Calculations on Ag2AuZn6 (space group C2/m) with r2SCAN meta-GGA yield a field gradient Vzz (Ag) of 6.94 ×10²¹ V/m² and a field gradient's asymmetry (Ag) of 0.52. Calculations on trigonal Zr₄Sb₂AsP (space group P3̄m1, No. 164) with r2SCAN meta-GGA yield a field gradient Vzz (Sb) of -4.35 ×10²¹ V/m², a field gradient's asymmetry (Sb) of 0.00, a quadrupole coupling size (Sb) of 57.1 MHz, a highest NQR line (Sb) of 17.1 MHz, a field gradient Vzz (As) of 1.64 ×10²¹ V/m² and a field gradient's asymmetry (As) of 0.00. Calculations on tetragonal Ti₂Ir₂Sn (space group P4/mbm, No. 127) with r2SCAN meta-GGA yield a field gradient Vzz (Ti) of 6.01 ×10²¹ V/m², a field gradient's asymmetry (Ti) of 0.43, a quadrupole coupling size (Ti) of 35.9 MHz, a highest NQR line (Ti) of 7.55 MHz, a field gradient Vzz (Sn) of 5.49 ×10²¹ V/m² and a field gradient's asymmetry (Sn) of 0.00. With r2SCAN meta-GGA, we obtain for monoclinic PtSn₆Sb (space group C2/m, No. 12) a field gradient Vzz (Sb) of -7.67 ×10²¹ V/m², a field gradient's asymmetry (Sb) of 0.97, a quadrupole coupling size (Sb) of 101 MHz and a highest NQR line (Sb) of 26.8 MHz. Calculations on MgAu2(SO4)4 (space group Fdd2) with r2SCAN meta-GGA yield a field gradient Vzz (Mg) of 0.42 ×10²¹ V/m², a field gradient's asymmetry (Mg) of 0.47, a quadrupole coupling size (Mg) of 2.00 MHz and a highest NQR line (Mg) of 0.577 MHz. With r2SCAN meta-GGA, we obtain for orthorhombic Sc₈InGa₂ (space group Immm, No. 71) a field gradient Vzz (In) of -3.12 ×10²¹ V/m², a field gradient's asymmetry (In) of 0.45, a quadrupole coupling size (In) of 58.2 MHz, a highest NQR line (In) of 9.55 MHz, a field gradient Vzz (Ga) of -4.83 ×10²¹ V/m² and a field gradient's asymmetry (Ga) of 0.93. With r2SCAN+U, we obtain for monoclinic Ni₂UO₂(PO₄)₂ (space group C2/m, No. 12) a field gradient Vzz (Ni) of 5.69 ×10²¹ V/m², a field gradient's asymmetry (Ni) of 0.28, a quadrupole coupling size (Ni) of 22.3 MHz, a highest NQR line (Ni) of 11.3 MHz, a field gradient Vzz (P) of -0.93 ×10²¹ V/m² and a field gradient's asymmetry (P) of 0.36. With r2SCAN meta-GGA, we obtain for monoclinic Zr₂V₂C₃ (space group C2/m, No. 12) a field gradient Vzz (Zr) of -7.06 ×10²¹ V/m², a field gradient's asymmetry (Zr) of 0.94, a quadrupole coupling size (Zr) of 30.0 MHz, a highest NQR line (Zr) of 8.02 MHz, a field gradient Vzz (V) of -4.84 ×10²¹ V/m² and a field gradient's asymmetry (V) of 0.42.